Calculated properties

r2SCAN predicts that Nd₂Ir [#58] has a mass density of 9.33 g cm⁻³, a decomposition energy ΔEd (compound minus competing phases) of 20 meV atom⁻¹ and a D(EF) of 0.69 per eV per atom.
r2SCAN predicts that TlAcW₂O₈ [#82] has a volume of 16 Å³/atom.